transition-state theory on r2SCAN+rVV10 run on amorphous HfO2 surface bearing 6.7 OH groups per nm², reaction HfCl4 → HfCl3* + Cl* at a full inhibitor layer of pivalic acid (bound by tBuCOOH + OH* → C5H9O2* + H2O; 3.3 per nm²), lateral cell area 1.19 nm², under 10 Pa of gas (remark: not checked against measurements; from a constrained structure, not a true saddle; one patch of a glass that a learned potential made; the top may be a constrained point on the way into the layer; with estimated vibrations) finished: log10 of the attempt frequency for reaction from the adsorbed state in s⁻¹ at 250 °C = 11.4
r2SCAN+rVV10 run on amorphous MoO3 with 4.1 OH per nm² (a model of molybdenum's native oxide), bis(ethylcyclopentadienyl)ruthenium adsorbed on a full inhibitor layer of aniline (bound by aniline + OH* → C6H6N* + H2O; 2.7 per nm²), less one molecule per cell,, 1.46 nm² cell (remark: one patch of a glass that a learned potential made) finished: nearest-neighbor distance from the molecule's C to inhibitor H = 2.44 angstrom, z-position of the precursor Ru relative to the top heavy atom of the undisturbed layer = -1.0 angstrom, Bader charge of the adsorbate = 0.09 e